{"compound": "MgAg2Al2", "space_group": "C2/m", "method": "r2SCAN", "shortest distance from Ag to its first shell of neighbours [Å]": 2.654, "longest distance from Ag to its first shell of neighbours [Å]": 3.038}
{"compound": "AgCNS", "space_group": "C2/c", "method": "PBEsol", "shortest distance from Ag to its first shell of neighbours [Å]": 2.102, "longest distance from Ag to its first shell of neighbours [Å]": 2.102}